According to RPBE on rescaled rev-vdW-DF2 geometries, Cl penetration into NiSi(111) (Ni/Si termination) (axes b < a < c, 1.3 Cl atoms/nm², from its most stable site on the surface to that 2.15 to 4.3 Å deep) (remark: not checked against measurements; a whole plane shifted sideways, so it may depend on the slab's size; the saddle leads to a state with a displaced host atom) has an overall barrier (without zero-point energy) of 6.95 eV.

At the HSE06-D3(BJ)//r²SCAN+rVV10 level, the etch step (*C)3Si• + F2(g) → (*C)3SiF + F(g) (the dangling bond taking F from F2) on 4H-SiC(0001):H (1 H per top Si) (cell area 0.98 nm²) (remark: this method missed its lab check on barriers; no saddle was found; on the hexagonally stacked one of this polytype's two terraces; other bonds change too; semilocal DFT tends to lower or remove radicals' barriers) shows an overall barrier (largest rise from any state to a later one, desorption included) of 2.13 eV.

According to RPBE on rescaled rev-vdW-DF2 geometries, diffusion of subsurface B toward the Al/Ru-terminated RuAl(110) surface (1.3 B atoms/nm², from the most stable subsurface site within 2.15 Å of the surface to the most stable surface site) (remark: not checked against measurements) has an overall barrier (without zero-point energy) of 0.31 eV.

At the rev-vdW-DF2 level, H penetration into CoSi2(110) (Co/Si termination) (H_ads → H_sub for the weakest-bound of 8 adatoms per cell (9.9 atoms nm⁻²), minimum-energy sites, subsurface site taken within the first 2.15 Å, coadsorbates staying on the surface) (remark: not checked against measurements; metastable, as a structure with another adatom moved lies lower; the saddle leads to a state with another adatom moved) shows an overall barrier (without zero-point energy) of 1.27 eV.

According to HSE06-D3(BJ)//r²SCAN+rVV10, the etch step (*NH)SiF2(CH3) + HF(g) + NH3(g) → *NH2 + NH3(g) + SiF3(CH3)(g) (HF breaking the last Si-N back bond, with NH3 as the proton's relay) on single-silanol-terminated (101) surface of α-cristobalite SiO2 with a hydroxyl density of 4.9 nm⁻² (cell area 1.63 nm²) (remark: r2SCAN+rVV10 missed its lab check on barriers; a better way to the gas may need less; a lower path may exist; a proton is already shared or passed in the adsorbed state) has an overall barrier (largest rise from any state to a later one, desorption included) of 1.32 eV.

According to HSE06-D3(BJ)//r²SCAN+rVV10, the reaction SiH3(g) + Cl* → SiH3Cl(g) (abstraction by a radical) at a surface Ge atom on Cl-passivated Ge(110) (1.36 nm² supercell) (remark: r2SCAN+rVV10 missed its lab check on barriers; includes the strain of a crowded layer; no saddle was found) has an overall barrier (largest rise from any state to a later one, desorption included) of 0.41 eV.

According to HSE06-D3(BJ)//r²SCAN+rVV10, the reaction O-Zr(C5H5)(NMe2)2* + H2O → O-Zr(C5H5)(NMe2)(OH)* + HNMe2 (co-reactant's ligand exchange; following O-H* + ZrCp(NMe2)3 → O-Zr(C5H5)(NMe2)2* + HNMe2; the grafted Zr is bonded to two O of the surface) on a-InGaZnO4 with 6.9 OH/nm² (1.16 nm² supercell) (remark: r2SCAN+rVV10 missed its lab check on barriers; a higher saddle may lie on the way; a lower path may exist; one patch of a glass that a learned potential made; the path ends above the lowest product, and the step's own rise may be far lower; the saddle may be that of another motion) has an overall barrier (largest rise from any state to a later one, desorption included) of 1.64 eV.

At the r²SCAN+rVV10 on rescaled rev-vdW-DF2 geometries level, outward migration of N at the C54-phase TiSi2(131) surface with mixed Si/Ti termination (a < b < c axes, 1.4 N atoms/nm² coverage, out of the favoured site at most 2.15 Å below the surface into the favoured surface site) (remark: not checked against measurements) shows an overall barrier (without zero-point energy) of 0.00 eV.

According to r²SCAN+rVV10 on rescaled rev-vdW-DF2 geometries, inward diffusion of H at the Ru(10-11) surface (the most weakly bound atom of an adsorbed layer of 10.6 H atoms/nm² (7 per cell), with the others left on the surface, from its most stable site up to 2.15 Å deep to that 2.15 to 4.3 Å deep) (remark: not checked against measurements) has an overall barrier (without zero-point energy) of 0.72 eV.

At the HSE06-D3(BJ)//r²SCAN+rVV10 level, the reaction O-H* + Cu(dmap)2 → O-Cu(dmap)* + Hdmap (first ligand exchange; dmap = 1-dimethylamino-2-propoxo) on hydroxylated m-HfO2(-111) with 2.3 terminal and 2.3 bridging OH groups per nm² (1.31 nm² supercell) (remark: r2SCAN+rVV10 missed its lab check on barriers; the path ends above the lowest product, and the step's own rise may be far lower) shows an overall barrier (largest rise from any state to a later one, desorption included) of 2.20 eV.

According to RPBE//r²SCAN+rVV10, the reaction O-GaCl2* + H2O → O-GaCl(OH)* + HCl (co-reactant's ligand exchange; following O-H* + GaCl3 → O-GaCl2* + HCl; the grafted Ga is bonded to one O and one OH of the surface) on hydroxylated wurtzite ZnO(0001), with 5.6 bridging OH per nm² (1.08 nm² cell) (remark: r2SCAN+rVV10 missed its lab check on barriers; the barrier may be largely the molecule's release from another site; the path ends above the lowest product, and the step's own rise may be far lower; the polar slab has an unscreened field; the products lie above the transition state; the reference surface relaxed to a lower form; the saddle covers only part of the step) has an overall barrier (largest rise from any state to a later one, desorption included) of 3.00 eV.

At the BEEF-vdW on rescaled rev-vdW-DF2 geometries level, inward diffusion of H at the ferromagnetic Ni(100) surface (1.8 H atoms/nm², from its most stable site on the surface to that up to 2.15 Å deep) (remark: the same calculation in rev-vdW-DF2 missed its lab check) shows an overall barrier (without zero-point energy) of 0.97 eV.

At the rev-vdW-DF2//r²SCAN+rVV10 level, the reaction O-Hf(C5H5)(NMe2)2* + H2O → O-Hf(C5H5)(NMe2)(OH)* + HNMe2 (co-reactant's ligand exchange; following O-H* + HfCp(NMe2)3 → O-Hf(C5H5)(NMe2)2* + HNMe2; the grafted Hf is bonded to one O of the surface) on a-Ta2O5 with 4.7 OH/nm² (1.27 nm² supercell) (remark: r2SCAN+rVV10 missed its lab check on barriers; a higher saddle may lie on the way; a lower path may exist; one patch of a glass that a learned potential made; other bonds change too; the barrier may be largely the molecule's release from another site; the path ends above the lowest product, and the step's own rise may be far lower; the starting surface has a lower form) shows an overall barrier (largest rise from any state to a later one, desorption included) of 1.22 eV.

According to r²SCAN+rVV10 on rescaled rev-vdW-DF2 geometries, outward diffusion of N at the Si/Ti-terminated TiSi(210) surface (axes b < c < a, 1.0 N atoms/nm², from its most stable site 2.15 to 4.3 Å deep to that up to 2.15 Å deep) (remark: not checked against measurements) has an overall barrier (without zero-point energy) of 0.79 eV.

At the rev-vdW-DF2//r²SCAN+rVV10 level, the reaction O-H* + Hf(NMe2)4 → O-Hf(NMe2)3* + HNMe2 (first ligand exchange) on hydroxylated hexagonal La2O3(0001) surface with 10.0 OH/nm² (1.20 nm² supercell) (remark: r2SCAN+rVV10 missed its lab check on barriers; the path ends above the lowest product, and the step's own rise may be far lower) shows an overall barrier (largest rise from any state to a later one, desorption included) of 0.47 eV.

At the r²SCAN+rVV10 level, the ligand transfer F* + Si(CH3)3(NMe2) → NMe2* + SiF(CH3)3, which hands NMe2 to a top In atom (originally bonded to 6 F) on InF3(01-12) (1.17 nm² supercell) (remark: this method missed its lab check on barriers; a lower path may exist; includes a rearrangement after desorption) shows an overall barrier (largest rise from any state to a later one, desorption included) of 0.88 eV.

At the HSE06-D3(BJ)//r²SCAN+rVV10 level, the reaction N-H* + TiCp(NMe2)3 → N-Ti(C5H5)(NMe2)2* + HNMe2 (first ligand exchange) on β-Si3N4(0001) with 6.0 NH2 and 6.0 NH per nm² (1.50 nm² cell) (remark: r2SCAN+rVV10 missed its lab check on barriers; includes a rearrangement after desorption) shows an overall barrier (largest rise from any state to a later one, desorption included) of 1.56 eV.

At the RPBE on rescaled rev-vdW-DF2 geometries level, nitrogen diffusion from below toward the Cu(100) surface (least tightly bound of 3 adsorbed N per cell (5.1 per nm²), returning to its most stable surface site from its most stable site up to 2.15 Å below, with the others kept on the surface) (remark: not checked against measurements) shows an overall barrier (without zero-point energy) of 0.48 eV.

According to RPBE//r²SCAN+rVV10, the ligand transfer F* + Si(CH3)4 → CH3* + SiF(CH3)3, which hands CH3 to a top Al atom (originally bonded to 5 F) on (11-20) surface of α-AlF3 (1.39 nm² supercell) (remark: r2SCAN+rVV10 missed its lab check on barriers; a more strongly bound state lies off this path) has an overall barrier (largest rise from any state to a later one, desorption included) of 1.64 eV.

According to ωB97M-V//r²SCAN+rVV10, the ligand transfer F* + AlCl(CH3)2 → Cl* + AlF(CH3)2, which hands Cl to a top Hf atom (originally bonded to 6 F) on HfF4(100) (1.52 nm² supercell) (remark: r2SCAN+rVV10 missed its lab check on barriers; a higher saddle may lie on the way; a lower path may exist; a more strongly bound state lies off this path) has an overall barrier (largest rise from any state to a later one, desorption included) of 1.82 eV.

According to r²SCAN+rVV10 on rescaled rev-vdW-DF2 geometries, sulfur diffusion from below toward the Rh(100) surface (1.7 S atoms/nm², from the most stable site 2.15–4.3 Å below the surface to the most stable surface site) (remark: not checked against measurements; the saddle leads to a state with a displaced host atom) has an overall barrier (without zero-point energy) of 0.37 eV.

According to rev-vdW-DF2//r²SCAN+rVV10, the etch step *TaCl + *Cl → TaCl2(g) (the Ta is an adatom, and takes Cl from the terrace) on Ta(110) with 0.8 Cl/nm² on the terrace (1.23 nm² supercell) (remark: not checked against measurements; a higher saddle may lie on the way; its electronic state is in doubt; the open-shell product is less sure) has an overall barrier (largest rise from any state to a later one, desorption included) of 5.79 eV.

At the BEEF-vdW on rescaled rev-vdW-DF2 geometries level, inward diffusion of B at the Si-terminated ZrSi2(021) surface (axes c < a < b, 1.6 B atoms/nm², from its most stable site up to 2.58 Å deep to that 2.58 to 5.16 Å deep) (remark: not checked against measurements; metastable, as a structure with a displaced host atom lies lower; the saddle leads to a state with a displaced host atom) shows an overall barrier (without zero-point energy) of 1.32 eV.

At the HSE06-D3(BJ)//r²SCAN+rVV10 level, the ligand transfer F* + Al(C2H5)3 → C2H5* + AlF(C2H5)2, which hands C2H5 to a top Ga atom (originally bonded to 5 F) on GaF3(01-12) at its fivefold site (2.01 nm² cell) (remark: r2SCAN+rVV10 missed its lab check on barriers; a lower path may exist; a more strongly bound state lies off this path) shows an overall barrier (largest rise from any state to a later one, desorption included) of 2.03 eV.

At the RPBE//r²SCAN+rVV10 level, the etch step *AsH2 + *AsH → *As + AsH3(g) (AsH3 forming from AsH2 and a neighbouring AsH; once the site has reacted with 3 HBr) on adsorbate-free In0.5Ga0.5As(110) (cell area 1.46 nm²) (remark: not checked against measurements; a better way to the gas may need less; a higher saddle may lie on the way; the alloy is an ordered stand-in; the initial surface may have a lower form) shows an overall barrier (largest rise from any state to a later one, desorption included) of 1.59 eV.

At the r²SCAN+rVV10 level, the etch step *Ti + *OH + HF(g) + NH3(g) → *Ti-F + H2O(g) + NH3(g) (HF turning OH into H2O, with NH3 as the proton's relay, with its F going to Ti) on hydroxylated tetragonal SrTiO3(001), SrO-ended, with 3.3 OH that bridge two Sr and 3.3 lattice OH per nm² (1.21 nm² cell) (remark: not checked against measurements; a better way to the gas may need less; a higher saddle may lie on the way; the saddle covers only a later part of the step; the surface is metastable, as it has a lower form) shows an overall barrier (largest rise from any state to a later one, desorption included) of 2.55 eV.

According to rev-vdW-DF2, inward migration of atomic hydrogen at the (100) surface of molybdenum (initial state: most stable subsurface site down to 2.15 Å, final state: most stable site 2.15–4.3 Å deep, moving atom: the most weakly adsorbed of 8 H per cell (10.1 nm⁻²), others remain adsorbed) (remark: not checked against measurements) has an overall barrier (without zero-point energy) of 0.32 eV, a zero-point correction to the barrier of -0.02 eV and a rate prefactor (300 °C) of 9.9e+12 s⁻¹.

According to HSE06-D3(BJ)//r²SCAN+rVV10, the ligand transfer F* + CH3COCl → Cl* + CH3COF, which hands Cl to a top Ga atom (originally bonded to 3 F and 2 O) on surface-fluorinated β-Ga2O3(010), 11.6 F nm⁻² (1.37 nm² supercell) (remark: r2SCAN+rVV10 missed its lab check on barriers; a lower path may exist; a more strongly bound state lies off this path; the barrier may be largely the molecule's release from another site; the ligand ends on another atom; the saddle covers only part of the step; the surface is metastable, as it has a lower form) has an overall barrier (largest rise from any state to a later one, desorption included) of 0.49 eV.

According to HSE06-D3(BJ)//r²SCAN+rVV10, the reaction O-H* + O-HfCl3* → (O)2HfCl2* + HCl (later ligand exchange; following O-H* + HfCl4 → O-HfCl3* + HCl; the grafted Hf is bonded to one O and two OH of the surface) on α-Al2O3(0001), hydroxylated, 15.3 bridging OH groups/nm² (1.37 nm² supercell) (remark: r2SCAN+rVV10 missed its lab check on barriers; a lower path may exist; the path ends above the lowest product, and the step's own rise may be far lower) has an overall barrier (largest rise from any state to a later one, desorption included) of 2.17 eV.

At the RPBE//r²SCAN+rVV10 level, the etch step (*As)2(*AsCl)GaCl → the surface without it + GaCl(g) (GaCl leaving; once the site has reacted with 1 Cl2) on adsorbate-free GaAs(110) (cell area 1.35 nm²) (remark: not checked against measurements; a spin crossing wasn't calculated; it's only for a move to another site; the saddle may be that of another motion) shows an overall barrier (largest rise from any state to a later one, desorption included) of 2.00 eV.

According to rev-vdW-DF2, inward migration of atomic sulfur at the (110) surface of niobium (1.6 S atoms/nm², from the lowest-energy site within 2.15 Å below the surface to the lowest-energy site at a depth of 2.15–4.3 Å) (remark: not checked against measurements; a host atom moved far off its site) has an overall barrier (without zero-point energy) of 1.90 eV, a zero-point correction to the barrier of -0.01 eV and a rate prefactor (300 °C) of 4.7e+12 s⁻¹.

According to RPBE//r²SCAN+rVV10, the reaction O-H* + Si2Cl6 → O-Si(SiCl3)Cl2* + HCl (first ligand exchange; SiCl3 = trichlorosilyl) on hydroxylated anatase TiO2(001) with 4.7 terminal OH/nm² (1.28 nm² supercell) (remark: r2SCAN+rVV10 missed its lab check on barriers; other bonds change too; the path ends above the lowest product, and the step's own rise may be far lower; the saddle may be that of another motion) has an overall barrier (largest rise from any state to a later one, desorption included) of 1.19 eV.